Simulation summary

With GFN1-xTB (tight binding), we obtain for ordered Ge0.1Si0.9 in R3m (uniaxial strain ε = +2% along [1-100]) a reciprocal of the direction-averaged inverse hole effective mass of 0.296 mₑ.
With GGA-PBEsol, we obtain for ScBiO3 in Cc ((100) plane strained biaxially by -2.4%) a maximum first-shell O–neighbour separation r_max of 2.427 Å and a relative change in the (100) interplanar spacing of 1.631 %.